Computed values

[DFT (r2SCAN)] H interstitial in amorphous Sn-Zn-O (Sn:Zn = 1:1), S2 (155-atom structural model) (remark: a learned potential made the glass; not checked against measurements): mean energy over all O sites relative to the most stable form found, charge +1 = 0.87 eV, spread (standard deviation) of the site energies over all O sites, charge state +1 = 0.44 eV
[r2SCAN+rVV10] GeO2 in non-crystalline form, reaction Ge-O + CH3OH → Ge-OCH3 + H-O of one molecule with one Ge-O bond, one bond selected for low ETS, r = 1.75 Å, CN(attacked Ge) = 4 O, CN(leaving O) = 2 Ge, θ(Ge–O–Ge) = 113° (remark: this method missed its lab check on reaction energies; a learned potential made the glass; the attacked bond doesn't fully break): ΔG of reaction at 25 °C, 1 bar per gas = -0.14 eV, ΔG of reaction at 400 °C, 1 bar per gas = 0.47 eV, ΔG of reaction at 900 °C, 1 bar per gas = 1.23 eV
[PBEsol ΔSCF on r2SCAN+rVV10 geometries] clean (110) surface of NiAl, C atom (bonded to H, 2 C and Mg; one of 5 alike) of adsorbed MgCp2 (with a ligand detached from its metal), adsorbed at a surface density of 1.08 × 10¹⁴ per cm² (remark: its lab check passed, but had no case like this; partly dissociated, with a bond stretched by over 18%): binding energy of the C 1s photoemission line (zero at the Fermi level, calibrated using one measured line) = 284.28 eV
[r2SCAN-D4/SMD//B3LYP-D4] H3O⁺-assisted aqueous-phase cleavage of the Si-O bond at Si(OH)2-O in the ring Si(OH)2O(SiH2O)4 by H3PO4, standing for SiO2, 1 M pre-complexed etchant, +3 explicit H2O, associative route (remark: this method missed its lab check): ΔG‡ at 25 °C (maximum rise in G from the reactants or any prior minimum) = 64.2 kJ mol⁻¹, log10 of the Eyring rate constant per bond (s⁻¹) at 25 °C and 1 M preassociated etchant = 1.5
[RPBE//rev-vdW-DF2] reaction Al(CH3)F* → Al(CH3)* + F* on Al/Rh-terminated RhAl(110) precovered with 6.9 Al(CH3) per nm², slab area 1.01 × 10⁻¹⁴ cm² per cell (remark: the surface itself rearranges; the layer rearranges into a higher form than its reference, and a lower one may exist; the saddle has no imaginary mode on a rigid slab): reverse activation barrier from the separately adsorbed products = 1.21 eV
[DFT (PBEsol)] monoclinic HfO2, space group P21/c, with Sc on 6.25% and Mo on 3.12% of cation sites, no applied stress, one SQS realization with cell contents Hf29Sc2MoO64 (remark: not checked against measurements): tr(ε∞)/3 = 5.12
[harmonic transition-state theory on r2SCAN+rVV10//rev-vdW-DF2] the reaction CH3NH2* → CH2NH2* + H* on Si-terminated Mo5Si3(110) (remark: the same calculation in rev-vdW-DF2 missed its lab check on barriers): 200 °C forward rate constant, log10(k/s⁻¹) = 3.2, 300 °C forward rate constant, log10(k/s⁻¹) = 4.8, 400 °C forward rate constant, log10(k/s⁻¹) = 5.8, log10 of the reverse reaction rate per site in s⁻¹ at unit coverages and 300 °C = 2.7, log10 of the reactive uptake coefficient per gas-surface collision at T = 300 °C = -2.4
[optB86b-vdW] antiparallel bilayer of CdI2-type ZnBr2 on GaSe sliding from AbbA BaC to AbbA CbA stacking, stacking order: bottom → top, anions: uppercase, in-plane lattices: strained to match (remark: not checked against measurements): lattice constant = 3.758 angstrom, change in the vacuum-to-vacuum electric potential difference, top minus bottom = 15.1 mV, 2D switchable OOP polarization (half the absolute change in dipole moment per area) = 0.067 pC/m
[binary-encounter-Bethe (BEB) theory on G0W0 levels//ωB97X-D3(BJ)] gaseous Si(NH2)(NMe2)2, name: amidobis(dimethylamido)silicon (remark: this method missed its lab check): total electron-impact ionization cross section at the peak = 24.0 Å²
[DFT (r2SCAN)] extra yttrium atom in organosilicate glass (SiCOH) with one methyl group per three Si, charge state +1, averaged over cells (remark: the glass is a bond-switching model; a saddle is unconfirmed): Bader charge of Y at the transition state of migration = 1.71 e, M_tot (migration transition state) = 0.0 Bohr magnetons, first-neighbor distance of Y at the saddle point for migration = 1.99 angstrom, host strain energy at the saddle point of the hop = 7.17 eV
[harmonic transition-state theory on r2SCAN+rVV10//rev-vdW-DF2] PF2(a) → PF(a) + F(a) on CoSi2(110)-Co/Si (remark: the same calculation in rev-vdW-DF2 missed its lab check on barriers): 200 °C forward rate constant, log10(k/s⁻¹) = 5.8, 300 °C forward rate constant, log10(k/s⁻¹) = 7.1, 400 °C forward rate constant, log10(k/s⁻¹) = 8.1, log10 of the reverse reaction rate per site in s⁻¹ at unit coverages and 300 °C = 1.4
[DD-r2SCAN] wurtzite AlN, Au substituting for Al, spin state with total moment 2 μB for defect charge 0 and 1 μB for defect charge -1: acceptor ionization energy (-1/0) = 2.48 eV, (-1/0) level's depth below the conduction band minimum = 4.16 eV
[DD-r2SCAN] HfZrO4 (Pc), Sc on Hf's site next to Y on Zr's site, an ordered alloy, in its lowest form at each charge (remark: not checked against measurements): lowest eigenvalue of the elastic dipole tensor in charge state 0 (positive for lattice expansion) = 8.0 eV, P2 (q = 0), elastic dipole tensor eigenvalue with P1 ≤ P2 ≤ P3 (positive for expansion) = 17.9 eV, elastic dipole tensor, max. principal value (q = 0, > 0 for expansion) = 20.5 eV
[r2SCAN-D4//ωB97X-D3(BJ)] post-reaction complex of the abstraction NiCl2 + SiCl3 → NiCl + SiCl4 in the gas phase, spin doublet (remark: not checked against measurements): enthalpy minus the summed enthalpies of the isolated reactants, all at 298 K = -158.0 kJ mol⁻¹
[PBEsol on HSE06 geometries] wurtzite GaN (P63mc), Ca on Ga's site next to In on Ga's site, charge +1, spin 1, about Cs symmetry, nucleus: Ga with 4 N at 1.93 to 1.95 Å, 4.67 Å from the atom with the most spin, mean of 2 alike (remark: the sign means little, as η is near 1): ⁶⁹Ga quadrupolar coupling constant CQ = 2.59 MHz
[rev-vdW-DF2] indiffusion of atomic sulfur at the aluminum/scandium-terminated Al3Sc(111) surface, 1.1 S/nm², most stable site at depth ≤ 2.15 Å → most stable site at 2.15–4.3 Å depth (remark: not checked against measurements; metastable, as a structure with a displaced host atom lies over 1 eV lower; the saddle leads to a state with a displaced host atom; not the effective barrier, as the route passes a lower minimum that would trap the atom): energy of the saddle point relative to the starting site, without zero-point energy = 1.24 eV
[TASK] Si vacancy containing added H near the interface of Si3N4 with the (001) face of Si, z = 3.8 Å into Si, with z = 0 at interface 1 (remark: one site in one model; the passivant doesn't stay bonded at the defect; includes a wider rearrangement of the stack; the same calculation in HSE06 missed its lab check): E(+1/0) − EV, with EV of Si = 0.41 eV
[r2SCAN+rVV10 with PBEsol's Born charges and ε∞] anatase-type TiO2 with Ti-site co-doping by 3 V and 1 Li per 16 formula units, lowest-energy arrangement identified, zero stress, space group P1, ideal anatase setting with a ≤ b, monodomain, clamped (constant-strain) response at 0 K (remark: this method missed its lab check; the cell is polar, so this may be a frozen ferroelectric's response): directionally averaged static relative permittivity εr = 54.3, static dielectric tensor component εaa = 66.8, static permittivity in the b direction = 68.2, static permittivity εc = 27.8
[DD-r2SCAN + one-dimensional multiphonon theory with HSE06 coupling] polar orthorhombic HfO2 (Pca2_1), native O interstitial, spin state with total moment 0 μB for defect charge +2 and 1 μB for defect charge +1, metastable form of the defect at charge +2 (remark: a lower electronic state was found; one charge is never the lowest (negative U); one vibration describes it poorly; such values missed their lab check badly, and real capture can be far faster): direct non-radiative multiphonon capture cross-section for holes at 300 K, defect initially in charge state +1 = 8.6e-23 cm²
[rev-vdW-DF2] the reaction IrCp(CO)2* → Ir(cyclo[CCHCHCHCH])(CO)2* + H* on Ir(211) precovered with 7.7 NH per nm², 1.82 nm² cell (remark: this method missed its lab check on clean surfaces' barriers): ETS − EIS, with the adsorbed reactant as initial state = 0.67 eV, Ea,app (from the gas-phase reactant) = -2.13 eV, transition-state energy relative to that on the clean surface, both referenced to the gas phase = 2.04 eV
[transition-state theory with Eckart tunneling on r2SCAN-D4//ωB97X-D3(BJ)] gas-phase protolysis WH2Cp2 + CH3C(O)OH → WH2(CH3C(O)O)Cp + CpH (remark: the same calculation in ωB97M-V missed its lab check on rates): log₁₀ of the second-order rate constant (cm³ molecule⁻¹ s⁻¹) in the infinite-pressure limit at 100 °C = -33.0, log₁₀ of the second-order rate constant (cm³ molecule⁻¹ s⁻¹) in the infinite-pressure limit at 200 °C = -29.2, log₁₀ of the second-order rate constant (cm³ molecule⁻¹ s⁻¹) in the infinite-pressure limit at 300 °C = -26.7, log₁₀ of the second-order rate constant (cm³ molecule⁻¹ s⁻¹) in the infinite-pressure limit at 400 °C = -24.9
[HISS] S at the C site with added H near the interface between SiO2 and 4H-SiC(11-20), distance 2.2 Å from interface 1 into 4H-SiC (remark: one site in one model; includes a wider rearrangement of the stack; the same calculation in HSE06 missed its lab check): defect level (+2/+1) above EV of 4H-SiC = 0.48 eV
[r2SCAN+rVV10] Q³ α-cristobalite SiO2(101) surface (4.9 SiOH nm⁻²), band of the rock of CH3 bonded to Si (the highest in wavenumber of 3 such; 3 modes per cell) at the reacting site before the step O-SiMe3* + Sn(NMe2)4 → O-Sn(NMe2)3* + SiMe3(NMe2) (earlier: SiMe3(NMe2) binds at O-H and loses NMe2 as HNMe2), computational cell 1.6 nm² in area: band composition (share of the assigned motion) = 68 %
[LAK on r2SCAN geometries] F-43m BAs with [S_As] = 2.3×10²¹ cm⁻³ (6.25% of As sites), periodic charge-neutral doping, pristine r2SCAN lattice constants, SOC not included (remark: the same calculation in HSE06 missed its lab check): optical (conductivity) effective mass of electrons = 0.437 m_0, plasma energy Ep without background dielectric screening = 2.69 eV